Computed values

crystal; symmetry; case; functional; remark; surface energy [J/m2]
Mg4Cu2Zn(0001) surface; No. 166; 14.1 Å film; PBEsol; -; 0.91
TiRuFeGe(110) surface; No. 216; 6.2 Å film; PET-OMat-S (machine-learned potential); -; 2.16
NbAs2(100) surface; No. 12; 16.3 Å film; LDA; doubtful: it includes the strain energy of another functional's geometry; 1.78
V3C(100) surface; No. 59; 10.4 Å film; HSE06; doubtful: it includes the strain energy of another functional's geometry; 3.02